- amorphous multicomponent oxide with In, Ga and Zn cations in a mole ratio of 3:1:1, Ga atom (neighbours O at 1.79, 1.82, 1.83 and 1.90 Å; nearest metal Zn at 3.16 Å), quenched sample no. 4, free of defects: HSE06 ΔSCF on r2SCAN geometries (remark: not checked against measurements; a learned potential made the glass) Ga 2p XPS binding energy shift vs. the mean over Ga atoms in the defect-free film -0.18 eV
- an adatom of O on free-standing monolayer GaS: HSE06 (remark: the same atoms are lower as another defect; such sites, shapes and spins missed their lab check) total spin magnetization for charge state +1 1 μ_B, d_min(O–S) in charge state +1 1.50 angstrom, O height above the top atomic layer in charge state +1 1.32 angstrom, atomic charge of O by Bader partitioning, total charge +1 -1.12 e, total spin magnetization for charge state 0 0.0 μ_B, d_min(O–S) in charge state 0 1.58 angstrom
- amorphous In-Ga-O with In:Ga = 1:1, In atom (bonded to 5 O; 2.78 Å from the defect) at interstitial H (charge +1; as a hydroxyl; nearest metals In at 2.7 Å, In at 2.7 Å, Ga at 2.8 Å, In at 2.8 Å and In at 2.9 Å): HSE06 on r2SCAN geometries (remark: such values missed their lab check, which had only other elements; a learned potential made the glass; includes a lasting rearrangement of the glass) quadrupole coupling constant C_Q of ¹¹⁵In 210 MHz
- melt-quenched amorphous InGaZnO4 (quench rate 270 K/ps), O atom (bonded to 1 In, 1 Ga and 1 Zn; 3.55 Å from the defect) at an O vacancy (charge 0; the missing O was bonded to 1 In, 2 Ga and 1 Zn; nearest metals In at 1.2 Å, Ga at 1.7 Å, Ga at 2.3 Å, Zn at 2.6 Å and In at 3.6 Å): HSE06 on r2SCAN geometries (remark: such values missed their lab check; a learned potential made the glass) ¹⁷O C_Q 4.83 MHz
- sinoite (Si2N2O), Si-site vacancy, charge -3, spin 1/2, about C1 symmetry, nucleus: Si with 3 N at 1.63 to 1.77 Å and 1 O at 1.65 Å, 3.01 Å from the atom with the most spin: HSE06 integrated spin magnetization in the atom's Voronoi volume -0.003 electrons, atomic s spin population ρs (PAW sphere) -0.001 electrons, net p-electron spin within the atom's projector augmented-wave sphere -0.002 electrons
- cyclo[C(CHC)CCCHCHCH]* → CCHCHCHC(C)CHC* on Ru(0001): RPBE//rev-vdW-DF2 (remark: not checked against measurements) reaction energy at infinite separation of the adsorbed species -0.10 eV
- wz-GaN with a cation-site Er concentration of 4.17%, unstressed, one Ga46Er2N48 SQS, +P to −P along the lowest unconstrained path located, 48 f.u. switched: HSE06 on r2SCAN+rVV10 geometries (remark: 4f levels left out) theoretical band gap (at the transition state) 3.0 eV
- anatase modification of TiO2, (001) film clamped to the lattice of SrVO3, space group I41/amd, the ideal anatase cell's axes a ≤ b: PBEsol (remark: not checked against measurements) lattice parameter a 3.811 angstrom, length of lattice vector b 3.811 angstrom, c-axis length 9.402 angstrom, formula-unit volume 34.13 Å³
- Si atom adsorbed on the Al/Sc-terminated (111) surface of Al3Sc: optB88-vdW//rev-vdW-DF2 (remark: the same calculation in rev-vdW-DF2 missed its lab check) formation energy (reference species: SiH4(g), H2(g)) -0.32 eV
- isolated neutral Co–Au atom pair, lowest potential curve found, separated-atom asymptote set to zero: scalar-relativistic MP2 (remark: not checked against measurements) E_int at R = 1.4 Å 25.74 eV, E_int at R = 2.2 Å -2.205 eV
- wz-Al0.75Sc0.25N with a cation-site Ga concentration of 16.7%, (0001) growth plane, +3% biaxial strain, disorder represented by a single quasi-random Al28Sc12Ga8N48 supercell: LDA (remark: the same calculation in r2SCAN+rVV10 missed its lab check) kt² 30.8 %
- gas-phase reaction P(NMe2)2 → P(NMe2) + NMe2: ωB97M-V//PBE0-D3(BJ) (remark: not checked against measurements) bond dissociation enthalpy (BDE) at 298 K 266.3 kJ mol⁻¹, reaction Gibbs free energy at 298 K and 1 bar 217 kJ mol⁻¹, reaction Gibbs free energy at 500 K and 1 bar 182 kJ mol⁻¹, reaction Gibbs free energy at 700 K and 1 bar 148 kJ mol⁻¹
- MgO in the rock-salt structure with Ba occupying 2 of the 16 Mg sites in the cell, one quasi-random cell, stress-free, space group Fmm2, pseudocubic axes a ≤ b ≤ c: r2SCAN+rVV10 (remark: not checked against measurements; the rock-salt cell is partly reconstructed) lattice parameter a 4.139 angstrom, length of lattice vector b 4.618 angstrom, c-axis length 4.618 angstrom, formula-unit volume 22.06 Å³, maximum angular distortion of the unit cell from 90° 2.1 degrees
- amorphous multicomponent oxide with In, Ga and Zn cations in a mole ratio of 2:3:1, In atom (bonded to 6 O at 2.09 to 2.37 Å), quenched sample no. 1, free of defects: LAK on r2SCAN geometries (remark: such values missed their lab check, which had only other elements; a learned potential made the glass) quadrupole coupling constant C_Q of ¹¹⁵In 200 MHz
- Ir(111) with one fcc-bound O atom per four top-layer Ir atoms (2×2 periodicity), surface Ir atom (bonded to 9 Ir, and to O of the adsorbate; 1.2 Å below the adsorbate-free surface's top heavy atom) beside intact adsorbed H2O2, areal coverage of 0.98 per square nanometer: RPBE ΔSCF on r2SCAN+rVV10 geometries (remark: at best metastable, as a reacted form is lower) binding energy Eb of the iridium 4f7/2 level with respect to the Fermi energy after calibration to one experimental line 60.46 eV, Ir 4f7/2 CLS relative to the substrate component -0.35 eV
- bare W(110), bis(cyclopentadienyl)dimethylhafnium adsorbed on a full inhibitor layer of 3-hexyne (bound by hexyne → C6H9* + ½ H2; 3.4 per nm²), 1.48 nm² cell: optB88-vdW//r2SCAN+rVV10 (remark: not checked against measurements) adsorption energy of the intact molecule, negative when bound -0.76 eV